First-principles data

With SevenNet-0 (machine-learned potential), we obtain for Cu₂InO₄ (I4₁/a, tetragonal) an atomic volume of 10.7 Å³/atom.
With DFT-HSE06, we obtain for Cd₃STe₃Zn (Cm, monoclinic) a formation energy of -0.64 eV atom⁻¹.
With DFT-PBEsol, we obtain for Cd₄HgSeTe₄ (I4̄, tetragonal) (-1.2% strain applied along the [110] axis) a strain energy E_s of 0.479 meV/atom and a uniaxial stress (tension positive) of -0.385 GPa.
With MACE-MPA-0 (machine-learned potential), we obtain for LaRhP (I41md) (-2.4% uniaxial strain along [110]) (remark: without LO-TO splitting) a highest Γ-point phonon frequency of 261 cm-1.
Calculations on In3PSb2 (Imm2) with mTASK yield an electron effective mass m* of 0.04 m_0.
Calculations on NbPt₂V (P4/mmm, tetragonal) with DFT-HSE06 yield a compression modulus of 264 GPa.
Calculations on IrRu₂ (Immm, orthorhombic) with DFT-PBEsol yield a formation energy of 0.01 eV atom⁻¹.
With PBEsol+DMFT, we obtain for Co₂W (Immm, orthorhombic) a maximum PM-phase persistent d-shell moment of 0.302 μ_B, a max. instantaneous d moment of 1.476 μ_B and a m*/m_band of 1.525.